DFT results

## Sr₃MgP [Pm3̄m]
HISS results
density of states within about 0.4 eV of the Fermi level: 0.676 states/eV per atom

## MgFe6Ge4 [R-3m], (0001) surface, 19.5 Å film
DFT-r2SCAN results
net magnetic moment: 1.38 μB/atom

## (010)-oriented RuSbAs surface [P2₁/c], 16.1 Å slab
DFT-r2SCAN results
ionization energy: 5.01 eV

## (110)-oriented MgPt₂Al surface [P4/mmm], 8.2 Å slab
DFT-r2SCAN results
surface energy: 1.58 J/m2

## Mo₃Ni₂N [P4₁32], neutral hydrogen interstitial (Hᵢ), 24-atom supercell, referenced to the pure elements
DFT-PBEsol results
formation energy: 0.04 eV

## (100)-oriented RuAsSe surface [P2₁], 11.2 Å slab
PET-OMat-S (machine-learned potential) results
surface energy: 0.82 J/m2

## SrPd2Sb [Pnma], (100) surface, 3.9 Å film
DFT-HSE06 results
density of states within about 0.2 eV of the Fermi level: 0.745 states/eV per atom

## RhCo3N [Pm-3m], C substituting for N, 1 in 8
PBEsol+DMFT results
largest lasting moment of a d shell in the paramagnet: 0.840 μB
largest instantaneous moment of a d shell: 1.647 μB

## GdOs₂Si₂ [I4/mmm]
PBEsol+SOC results
density of states within about 0.2 eV of the Fermi level: 0.634 states/eV per atom
largest spin moment on one atom: 6.756 μB
largest orbital moment on one atom, in size: 0.028 μB

## (112̄0)-oriented ordered Mg₀.₂₅Cd₀.₇₅S₀.₂₅Te₀.₇₅ surface [R3m], 11.2 Å slab
DFT-HSE06 results
surface energy: 0.24 J/m2

## MoPdRh7 [Imm2]
DFT-r2SCAN results
formation energy: -0.12 eV/atom

## (010)-oriented La₂AlSi surface [Amm2], 6.7 Å slab
DFT-r2SCAN results
surface energy: 1.19 J/m2

## germanium(IV) nitride, (0001) slab, ~8 Å thick
MS2 results
calculated smallest direct gap: 0.988 eV

## NbIr₄Al₅ [P4/mmm], tin incorporated on the aluminum sublattice (Sn_Al) (site 3 of 3), substitution level 1/20
DFT-r2SCAN results
lattice constant a: 2.955 Å
lattice constant c: 16.34 Å
mean distance from the doped site to its 8 nearest neighbours: 2.679 Å
change in volume per atom: 1.548 %

## Rb2Na2MgCd3Bi4 [Fmm2]
DFT-PBEsol results
transverse speed of sound in a polycrystal: 1.175 km/s
elastic Debye temperature: 121.8 K

## (112̄0)-oriented GaSiO₃ surface [P3̄1m], 9.4 Å slab
HSEsol results
ionization energy: 8.23 eV

## triclinic CaGe₂O₅, iridium incorporated on the germanium sublattice (Ir_Ge) (site 3 of 3), substitution level 1/8
DFT-HSE06 results
lattice constant a: 5.356 Å
lattice constant b: 5.678 Å
lattice constant c: 6.898 Å
mean distance from the doped site to its 4 nearest neighbours: 1.900 Å
change in volume per atom: 0.157 %

## Co₃In₂O₈ [C2/m], neutral cobalt vacancy (V_Co) (site 2 of 2), 26-atom supercell, referenced to the pure elements
r2SCAN+rVV10 results
remark: doubtful: it includes the strain energy of another functional's geometry
formation energy: 5.89 eV

## AuCu₂Zn [Pmmm], silver incorporated on the copper sublattice (Ag_Cu), substitution level 1/16
DFT-HSE06 results
density of states within about 0.4 eV of the Fermi level: 0.232 states/eV per atom

## Cs₄CdFeF₈ [Cmmm]
DFT-r2SCAN results
mean electron effective mass: 0.55 m_e

## CoIn6 [P4/mmm], neutral Co vacancy, 28-atom cell, In-rich
BEEF-vdW results
remark: doubtful: it includes the strain energy of another functional's geometry
formation energy: 0.45 eV

## (100)-oriented Sc₄TiO₄Se₄ surface [C2/m], 13.1 Å slab
DFT-HSE06 results
remark: doubtful: it includes the strain energy of another functional's geometry
surface energy: 0.87 J/m2

## niobium disulphide [R3m], 2D form, 1 monolayer
HISS results
density of states within about 0.2 eV of the Fermi level: 0.496 states/eV per atom

## WPt₄Cu₃ [C2/m]
DFT-r2SCAN results
lattice constant a: 5.532 Å
lattice constant b: 5.532 Å
lattice constant c: 7.833 Å